Simulation summary

We ran PBEsol+D3(BJ) on a neutral Li vacancy defect in alpha-dilithium oxide (48-atom supercell, Li-rich conditions) and found that its formation energy is 4.02 eV.
When a neutral Si vacancy defect (10-fold site) in rhombohedral CoNiSi4 in R-3m, #166 (24-atom cell, chemical potentials of the pure elements) is calculated with vdW-DF-cx (remark: doubtful: it includes the strain energy of another functional's geometry), the formation energy is 2.34 eV.
We ran optB88-vdW on a neutral Te vacancy defect (site 8 of 8) in monoclinic NbW3Te8 in Pm, #6 (24-atom cell, chemical potentials of the pure elements) (remark: doubtful: it includes the strain energy of another functional's geometry) and found that its formation energy is 1.80 eV.
We ran DFT-PBEsol on a neutral Y vacancy in rock-salt YBi in Fm-3m (32-atom cell, Y-rich) and found that its formation energy is 3.88 eV.
When a neutral Ti vacancy defect (next to 10 Al and 2 Ti) in orthorhombic Ti2NbAl5 in Pmm2, #25 (32-atom cell, chemical potentials of the pure elements) is calculated with BLYP (remark: doubtful: it includes the strain energy of another functional's geometry), the formation energy is 1.17 eV.
We ran PET-MAD-S 1.6 (machine-learned potential) on a neutral H interstitial in auricupride (Cu3Au) (32-atom supercell, Cu-rich conditions) and found that its formation energy is 0.24 eV.
We ran DFT-PBEsol on a neutral Pb-on-S antisite (5-fold site) in PbSnS2 in Amm2 (24-atom cell, from the pure elements) and found that its formation energy is 2.61 eV.
We ran LAK on a neutral Zr vacancy defect (site 1 of 2) in tetragonal ordered Hf0.25Zr0.75O2 in I-42m, #121 (24-atom cell, chemical potentials of the pure elements) (remark: doubtful: it includes the strain energy of another functional's geometry) and found that its formation energy is 18.47 eV.
When a neutral O vacancy defect in rutile ruthenia (24-atom supercell, Ru-rich conditions) is calculated with DFT-PBE (remark: doubtful: it includes the strain energy of another functional's geometry), the formation energy is 1.99 eV.
When a neutral O vacancy defect (12-fold site) in trigonal lanthanum yttriate (LaYO3) in P3m1, #156 (30-atom cell, chemical potentials of the pure elements) is calculated with MACE-MPA-0 (machine-learned potential), the formation energy is 5.89 eV.
We ran DFT-PBEsol on a neutral Na vacancy defect in rhombohedral sodium yttrium sulfide (NaYS2) in R-3m, #166 (28-atom cell, chemical potentials of the pure elements) and found that its formation energy is 3.55 eV.
When a neutral Ti-on-Sn antisite defect (site 1 of 2) in trigonal ordered TiSnS3.5Se0.5 in P3m1, #156 (36-atom cell, chemical potentials of the pure elements) is calculated with DFT (LDA) (remark: doubtful: it includes the strain energy of another functional's geometry), the formation energy is -2.17 eV.
When a neutral Se vacancy defect in hexagonal ZrSSe in P-6m2, #187 (24-atom cell, chemical potentials of the pure elements) is calculated with PBE+D3(BJ), the formation energy is 2.15 eV.
We ran DFT-PBEsol on neutral interstitial Zn in trigonal ordered Mg0.5Cd0.25Zn0.25O in P3m1, #156 (32-atom cell, chemical potentials of the pure elements) and found that its formation energy is 1.98 eV.
We ran PET-OMat-S (machine-learned potential) on a neutral K vacancy defect in cubic ordered Cs0.25K0.75I0.25Br0.75 in Pm-3m, #221 (32-atom cell, chemical potentials of the pure elements) and found that its formation energy is 2.70 eV.
When a neutral S vacancy (next to 3 Ta) in TaWS2Se2 in P3m1 (24-atom cell, from the pure elements) is calculated with DFT-r2SCAN (remark: doubtful: it includes the strain energy of another functional's geometry), the formation energy is 3.05 eV.